Computed values

| compound | symmetry | system | method | remark | result |
|---|---|---|---|---|---|
| pristine Cu(111) | - | reaction Ru(tmm)(CO)3 → Ru(tmm)(CO)2* + CO* (Ru(tmm)(CO)3 = tricarbonyl(trimethylenemethane)ruthenium) at a full inhibitor layer of 1-hexyne (bound by BuCCH → C6H9* + ½ H2; 6.1 per nm²), supercell area 1.48 nm², p_gas = 10 Pa | transition-state theory on optB88-vdW//r2SCAN+rVV10 | not checked against measurements; a surface atom is drawn up, over an unknown barrier; from a constrained structure, not a true saddle; its electronic state is in doubt; the final products' energy is unknown; with estimated vibrations | log10(r_net / s⁻¹) per site at 150 °C, competing reactions neglected -35.1; log10(r_net / s⁻¹) per site at 250 °C, competing reactions neglected -28.5; log10(r_net / s⁻¹) per site at 350 °C, competing reactions neglected -24.0 |
| second intermediate in the aqueous cleavage of the Ge-Ge bond of GeH2(OH)-GeH3 (a cluster model of germanium) by OH⁻ | - | 3 further explicit waters, etchant at 1 mol/L, associative path; at this point: with the bond broken and a new group on the center | ωB97M-V/SMD//B3LYP-D4 | - | IAO partial charge of the central Ge 1.16 e; q_IAO(leaving Ge) -0.39 e |
| bare Mo(110) | - | reaction [C4H9O3P]H* + Ru(EtCp)2 → [C4H9O3P]Ru(EtCp)* + EtCpH (Ru(EtCp)2 = bis(ethylcyclopentadienyl)ruthenium) at a full inhibitor layer of butylphosphonic acid (bound by BuPO3H2 → PC4H10O3* + ½ H2; 5.9 per nm²), less one molecule per cell,, 1.54 nm² cell, gas at 10 Pa | transition-state theory on rev-vdW-DF2//r2SCAN+rVV10 | not checked against measurements; from a constrained structure, not a true saddle; the reference layer relaxed to a lower form; with estimated vibrations | lg(k/s⁻¹) for the reaction starting from the adsorbed state, 250 °C -50.6 |
| Al-doped rutile TiO2 with 2 Al replacing Ti and 1 O vacancy per 16 formula units | - | lowest-energy configuration found, (101) film under -1% biaxial strain, space group P1 | r2SCAN+rVV10 | not checked against measurements; the rutile cell can't hold a distortion that may lower it; for one orientation of the dopants | average Al bond length 1.894 Å; minimum Al bond distance d_min 1.859 Å; effective coordination number of Al 6; largest aluminum shift from the ideal position 0.07 Å; average Ti bond length 1.931 Å; minimum Ti bond distance d_min 1.754 Å |
| H-transfer step from adsorbed CHOH to the Ru(10-11) surface, CHOH* → HCO* + H* | - | - | r2SCAN+rVV10//rev-vdW-DF2 | the same calculation in rev-vdW-DF2 missed its lab check | transition-state energy relative to the adsorbed reactant 0.68 eV |
| adsorbate-free m-HfO2(-111) | - | etch step *HfF + HF(g) → *HfF-F + H (on 1 O) (HF splitting its H-F bond; once the site has reacted with 1 HF), 1.31 nm² slab cell | r2SCAN+rVV10 | the saddle covers only a later part of the step | Bader charge on the reacting Hf atom in the transition state 2.77 e; Bader charge on the reacting O atom in the transition state -1.32 e; Bader charge on the reacting F atom in the transition state -0.78 e; Bader charge on the reacting H atom in the transition state 0.63 e |
| hafnon (hafnium silicate) | - | Va_O-Va_Si, charge -2, atom: O with 2 Hf at 1.96 Å, 1.8 Å from the defect | r2SCAN ΔSCF | such values missed their lab check | O 1s binding energy shift with respect to the pristine bulk -2.67 eV; initial-state contribution to the O 1s core-level shift relative to the perfect crystal -2.00 eV; screening contribution to the O 1s binding-energy shift with respect to the pristine crystal -0.67 eV |
| amorphous InGaZnO4 | - | O atom (bonded to 1 In and 2 Ga; 3.12 Å from the defect) at an O vacancy holding two H (charge +2; as one H on metal and a hydroxyl; the missing O was bonded to 3 In and 1 Ga; nearest metals In at 2.1 Å, In at 2.2 Å, Ga at 2.3 Å, In at 2.4 Å and Ga at 3.4 Å) | LAK on r2SCAN geometries | such values missed their lab check; a learned potential made the glass | ¹⁷O C_Q 2.88 MHz |
| bare Rh(111) surface | - | S atom (in C2H5S; bonded to C, and to 3 Rh of the surface) of reacted EtSH (split into C2H5S (on Rh) and H (on Rh)), surface coverage 1.01 nm⁻² | r2SCAN ΔSCF on r2SCAN+rVV10 geometries | not checked against measurements; other products may be lower | core-level S 2p3/2 binding-energy shift (relative to S bonded to H and C in gaseous EtSH, after adding the adsorbate-free surface's work function) -1.17 eV; initial-state part of the S 2p3/2 shift (relative to S bonded to H and C in gaseous EtSH, after adding the adsorbate-free surface's work function) 2.79 eV; final-state (screening) part of the S 2p3/2 shift (relative to S bonded to H and C in gaseous EtSH, after adding the adsorbate-free surface's work function) -3.96 eV |
| otherwise uncovered (10-10) GaN at a lateral lattice strain of −3.0% | - | reaction CH3* + H* → CH4(g) (recombinative desorption) at two bonded surface atoms (Ga-CH3 and N-H), in-plane supercell area 1.24 nm² | transition-state theory on RPBE//r2SCAN+rVV10 | r2SCAN+rVV10 missed its lab check on barriers | log10 of k in 1/s for the activated step at a temperature of 700 °C 1.3; log10 of k in 1/s for the activated step at a temperature of 900 °C 3.3; log10 of k in 1/s for the activated step at a temperature of 1100 °C 4.8 |
| O vacancy close to the Al0.25Ga0.75N(0001)/Al2O3 interface | - | z = 1.1 Å into the a-Al2O3 from interface 1, Al0.25Ga0.75N Ga face (0001) against amorphous Al2O3, coordinated by 2 Al and 1 Ga | DFT-r2SCAN | one site in one model; a metastable level in HSE06; the same calculation in HSE06 missed its lab check | (+1/0) charge transition level above the VBM of Al0.25Ga0.75N 2.00 eV |
| amorphous 1:2:1 indium-gallium-zinc oxide | - | O atom (bonded to 3 Ga at 1.86 to 1.94 Å), pristine, quenched model 1 | DFT-r2SCAN | such values missed their lab check; a learned potential made the glass | ¹⁷O C_Q 4.89 MHz; quadrupolar asymmetry 0.13 |
| TiN(100) (clean surface) | - | reaction HCOOH → O2CH* + H* (by O-H scission, with the H going to the surface's N), in-plane cell area 1.16 nm² | r2SCAN+rVV10 | not checked against measurements | ΔEr for forming the adsorbed products from the non-interacting reactants -1.89 eV |
| Ir(111) slab with an adatom | - | reaction Ir(hfac)* → Ir(hfac)(g) at the added Ir atom (originally bonded to 3 Ir), 1.59 nm² slab cell | rev-vdW-DF2//r2SCAN+rVV10 | not checked against measurements | energy cost of releasing the etch product from the surface into the gas phase 5.11 eV |
| gas-phase reaction Ru(C2H5)Cp(CO)2 → RuHCp(CO)2 + C2H4 | - | - | r2SCAN-D4//PBE0-D3(BJ) | not checked against measurements | 298 K enthalpy of reaction 69.0 kJ mol⁻¹ |
| amorphous SiO2 with 4.1 OH/nm² | - | reaction [C2H3O2]* + HfI4 → I* + [C2H3O2]HfI3 at a full inhibitor layer of acetic acid (bound by AcOH + OH* → C2H3O2* + H2O; 3.4 per nm²), in-plane cell area 1.45 nm² | r2SCAN+rVV10 | one patch of a glass that a learned potential made; the slab has a lower form | Bader charge on the reacting Si atom in the transition state 3.08 e; Bader charge on the reacting O atom in the transition state -1.32 e; Bader charge on the reacting Hf atom in the transition state 2.21 e; Bader charge on the reacting I atom in the transition state -0.47 e |
| amorphous 1:1:2 indium-gallium-zinc oxide | - | O atom (bonded to 1 In and 2 Ga; 3.69 Å from the defect) at interstitial H (charge -1; as a hydroxyl; nearest metals Ga at 2.4 Å, In at 2.6 Å, Zn at 2.9 Å, Ga at 3.1 Å and Ga at 3.3 Å) | LAK on r2SCAN geometries | such values missed their lab check; a learned potential made the glass; metals trap two of the electrons, and in HSE06 such forms are almost never as stable as charge +1; includes a lasting rearrangement of the glass | ¹⁷O C_Q 5.64 MHz |
| the reaction Ni(cyclo[CCHCHCHCH])(NO)* → Ni(NO)* + cyclo[CCHCHCHCH]* on Al/Ni-terminated NiAl(110) | - | - | harmonic transition-state theory on rev-vdW-DF2 | this method missed its lab check on barriers; the barrier may be too low, as DFT didn't follow the whole path; DFT didn't follow the whole path | log10 kf(200 °C) in s⁻¹ -2.9; log10 kf(300 °C) in s⁻¹ 0.0; log10 kf(400 °C) in s⁻¹ 2.0; log10 kb (s⁻¹ per site, unit coverages) at 300 °C 4.8 |
| dissociative ionization of gaseous GaOI into GaO + I⁺ + 2 e⁻ by electron impact | - | - | PBE0-D3(BJ)//ωB97X-D3(BJ) | not checked against measurements | thermochemical onset at 0 K 12.89 eV |
| Rh adatom on free-standing graphene with a F-passivated six-atom pore (one ring missing), one F on each of the 6 rim atoms | - | - | HSE06+rVV10 on r2SCAN+rVV10 geometries | the same calculation in r2SCAN+rVV10 missed its lab check; a lower state that displaces an atom of the sheet isn't counted | binding strength at the deepest site, measured from the isolated atom (positive if bound) 1.65 eV; energy at the most stable site relative to an adatom on the pristine sheet -0.38 eV |
| amorphous Al2O3 on an amorphous In3GaZn2O8 substrate | - | Al atom (bonded to 4 O at 1.72 to 1.83 Å; 1.9 Å from the defect's centre; 1.8 Å into the amorphous Al2O3 from the interface) at an O vacancy (charge +2; 0.1 Å into the amorphous In3GaZn2O8 from the interface) in a stack | r2SCAN ΔSCF on HSE06 geometries | atoms' shifts narrowly missed their lab check; one small model of the interface; includes a wider rearrangement of the stack; atoms move off their sites; the frozen core made Al's shifts 12% off in test molecules | Al 2p chemical shift relative to the same atom in the absence of the defect 0.93 eV |
| amorphous Si36O75H6 cell representing SiO2 with one OH per six silicon atoms | - | reaction Si-O + HF → Si-F + H-O of one molecule with one Si-O bond, single typical site: bond length 1.61 Å, Si under attack with 4 O neighbors, departing O with 2 Si neighbors and a bond angle of 156° | transition-state theory on r2SCAN+rVV10 | not checked against measurements; the glass is a bond-switching model; may be several orders of magnitude too high; rough, as the saddle's unstable mode wasn't resolved; the attacked bond doesn't fully break; no tunnelling or back reaction | base-10 logarithm of the unimolecular rate constant in s⁻¹ for reaction of the pre-reactive complex at 25 °C -8.3; log10 per-bond rate (s⁻¹, equilibrated with 1 bar of gas, 25 °C) -12.1 |
| indium zinc oxide (amorphous, 2 In per 1 Zn) | - | O atom (bonded to 3 In and 1 Zn; to 4 In without the defect; 3.62 Å from the defect) at interstitial H (charge +1; as a hydroxyl; nearest metals Zn at 2.4 Å, In at 2.7 Å, In at 2.7 Å, Zn at 2.8 Å and In at 2.9 Å) | DFT-r2SCAN | such values missed their lab check; a learned potential made the glass; includes a lasting rearrangement of the glass | ¹⁷O C_Q -1.25 MHz; quadrupolar asymmetry 0.81 |
| Ru vacancy in amorphous Ru46W28N26 | - | mean across local environments, one per site | RPBE on r2SCAN geometries | not checked against measurements; a learned potential made the glass; only 2 sites gave a value; sites were chosen for an easy hop of the host's atom | jump barrier of a neighbouring Ru atom into the vacant site 0.86 eV |
| gas-phase dissociative ionization e⁻ + tBuCl → CH3CClCH3 + CH3⁺ + 2 e⁻ | - | parent molecule: tert-butyl chloride | r2SCAN-D4//ωB97X-D3(BJ) | - | thermochemical onset at 0 K 13.40 eV |
| TaN (tantalum nitride) | P-6m2 | brittle cleavage parallel to the (11-22) crystallographic plane, isostructural with WC | DFT-r2SCAN | this method missed its lab check; leaves out plastic flow and lattice trapping | lowest mode-I Griffith critical stress intensity KG among all crack-front directions 2.08 MPa m^0.5; maximum Griffith mode-I fracture toughness over crack-front directions 2.16 MPa m^0.5 |
| gas-phase dissociation AlH3(py) → AlH2(py) + H | - | py: pyridine | CCSD(T)//ωB97X-D3(BJ) | not checked against measurements | D_0 3.42 eV |
| oxygen vacancy near the a-HfO2/a-In3GaZn2O8 interface | - | 1.6 Å deep in a-In3GaZn2O8 from interface 2, bonded to 1 Hf, 2 In and 1 Zn, for EF at the valence band edge of a-In3GaZn2O8 and O2 molecules as the reservoir | DFT-HSE06 | one site in one model; not checked against measurements | defect formation energy E_f for q = 0 4.27 eV |
| 180° domain boundary on (11-20) in wurtzite Al0.667Yb0.333N | - | armchair-type inversion domain boundary, one disorder realization with 240 sites | PBEsol on r2SCAN+rVV10 geometries | not checked against measurements; the path didn't fully converge | mean domain-wall motion barrier (rigid planar wall, one step) 150 mJ/m² |
| interstitial F at the Σ3 (112)[1-10] symmetric tilt grain boundary in CsCl-type RuAl | - | 2.29 solutes per nm² of boundary | PBEsol + Landauer transport | the same calculation in r2SCAN missed its lab check on pure metals' clean boundaries; may not be converged | ΔRA relative to the clean boundary 0.275 fΩ m²; specific resistance 0.898 fΩ m²; mean electron reflectivity 55.1 %; area-normalized Landauer conductance 0.6140 ×10¹⁵ S/m² |
| 4H-silicon carbide | - | vanadium replacing C, 4H crystal with 1E20 cm-3 defects of charge +3, V shifted off the k-type C site as in a vacancy-interstitial complex, carrier-phonon scattering omitted, orientation-averaged | r2SCAN + T-matrix and Boltzmann transport | this method missed its lab check on dopants that give free carriers; the defect's scattering is probably a little low | drop in κ_lat at T = 300 K 66 %; 1/κ_defective − 1/κ_pristine at 300 K 4.4 m K/kW |
| w-ZnO:Ca with Ca at 8.33% of cation sites | - | (0001) film, -3% biaxial strain, one Zn44Ca4O48 SQS | DFT-PBEsol | not checked against measurements | static dielectric tensor component ε11 = ε22 at constant strain (3 ∥ c) 9.23; static dielectric constant parallel to c at constant strain, ε∥^S 9.95 |